Calculated properties

With GGA-PBEsol, we obtain for PtLaAl (P4/nmm) (remark: without LO-TO splitting) a highest optical phonon frequency at Γ of 293 cm^-1.